Computed values

Crystal, Theory, Remark, Result
H diffusion along the Σ17 (410)[001] symmetric tilt grain boundary in fcc Cu, GGA-PBEsol, the same calculation in r2SCAN missed its lab check, "activation energy for diffusion along [001] (including any defect formation energy) 0.20 eV; activation energy for diffusion along [1-40] (including any defect formation energy) 0.57 eV; activation energy difference relative to bulk diffusion, along the easiest direction -0.21 eV; activation energy in the easiest direction minus the bulk value, plus the segregation energy -0.47 eV"
gold diffusion in bulk face-centered cubic iridium, GGA-PBEsol, the same calculation in r2SCAN missed its lab check, "Arrhenius activation energy for diffusion, including any point-defect formation term 4.34 eV"
N diffusion along the Σ9 (221)[1-10] symmetric tilt grain boundary in fcc Rh, RPBE, the same calculation in r2SCAN missed its lab check, "activation energy for diffusion along [1-10] (including any defect formation energy) 0.62 eV; activation energy for diffusion along [11-4] (including any defect formation energy) 1.36 eV; activation energy difference relative to bulk diffusion, along the easiest direction -0.51 eV; activation energy in the easiest direction minus the bulk value, plus the segregation energy -1.45 eV"
Ta diffusion along the Σ7 (21-30)[0001] symmetric tilt grain boundary in hcp Ru, GGA-PBEsol, the same calculation in r2SCAN missed its lab check; may depend on the cell's width, "activation energy for diffusion along [0001] (including any defect formation energy) 3.65 eV; activation energy difference relative to bulk diffusion, along the easiest direction -1.71 eV; activation energy in the easiest direction minus the bulk value, plus the segregation energy -2.85 eV"
Nb diffusion along the Σ3 (112)[1-10] symmetric tilt grain boundary in bcc Mo, r²SCAN, this method missed its lab check, "activation energy for diffusion along [1-10] (including any defect formation energy) 4.08 eV; activation energy for diffusion along [11-1] (including any defect formation energy) 4.00 eV; activation energy difference relative to bulk diffusion, along the easiest direction -0.44 eV; activation energy in the easiest direction minus the bulk value, plus the segregation energy -0.41 eV"